RbZnSb in P63/mmc was studied in SevenNet-0+D3(BJ) (machine-learned potential), where its bulk modulus equals 23 GPa.
TiNb6Ga in Amm2 was studied in DFT-PBEsol (remark: without LO-TO splitting), where its highest zone-center phonon frequency equals 251 cm-1.
Within DFT-HSE06, La2SbAs in P4/mmm, no. 123 is found to have a calculated band gap of 0.00 eV.
Within DFT-HSE06, the nickel gallium sulfide NiGa2S4 in C2/m, no. 12 (-1.5% [010] uniaxial strain) is found to have a net magnetic moment of 0.00 μB/atom.
Ba3SrSSe3 in Pmmm, no. 47 was studied in r2SCAN+D3(BJ)-ATM, where its hole mass (harmonic mean over directions) equals 0.545 m_e, its highest zone-centre vibration of the computed cell equals 195.6 cm⁻¹ and its energy of mixing from Ba4SSe3 and Sr4SSe3 in the Pmmm structure equals 10.99 meV/atom.
fluorite-type SiO2 was studied in DFT-HSE06, where its calculated band gap equals 3.59 eV. In experiments on SiO2 (amorphous, fused silica), the band gap is 9.0 eV (298 K).
the sodium indium rhodium chloride Na2InRhCl6 in R3, no. 146 (cell parameters taken from Na2LiRhCl6) was studied in DFT-PBEsol, where its net magnetic moment equals 0.20 μB/atom.
Within HISS+SOC, Y3AsTe2 in P-3m1, no. 164 (+1.5% equibiaxial strain in (0001), other strain components zero) is found to have a density of states within about 0.2 eV of the Fermi level of 0.388 states/eV per atom, an energy relative to the unstrained cell of 6.064 meV/atom and a mean in-plane stress, positive in tension of 2.272 GPa.
Within DFT-r2SCAN, Pt2Rh3Al5 in P4/mmm is found to have a formation energy of -1.08 eV/atom.
M'-YTaO4 (+2% biaxial strain parallel to (100)) was studied in DFT-r2SCAN (remark: without LO-TO splitting), where its highest zone-center phonon frequency equals 810 cm-1. Measurements on unstrained YTaO4 (M' (modified monoclinic), P2/c) find a highest zone-centre phonon of 818 cm⁻¹ (powder, Raman-active modes only, Raman spectroscopy).
the strontium palladium hydride SrPdH4 in Immm, no. 71 (shear strain of +1.5% between the [001] and [100] directions) was studied in DFT-r2SCAN (remark: without LO-TO splitting), where its highest zone-center phonon frequency equals 1962 cm-1.
the barium zinc oxide BaZnO2 in Cmcm, no. 63 (pressurized to 5 GPa) was studied in DFT-r2SCAN, where its mean lattice thermal conductivity at 300 K equals 6.557 W/(m K) and its mean lattice thermal conductivity at 300 K with a single isotope of each element equals 6.610 W/(m K).
Within r2SCAN+D3(BJ), the V-Mo-Pd compound V2MoPd in P4/nmm, no. 129 (cell parameters taken from V2MoAu) is found to have a calculated band gap of 0.00 eV.
rutile-type OsO2 was studied in DFT-HSE06, where its calculated band gap equals 0.00 eV.
CdInGaSe2Te2 in C2, no. 5 (-1.2% [001] uniaxial strain) was studied in DFT-r2SCAN, where its calculated band gap equals 1.40 eV.
Within optPBE-vdW, the Nb-Mo compound NbMo5 in Cmmm, no. 65 is found to have a density of states within about 0.2 eV of the Fermi level of 0.555 states/eV per atom.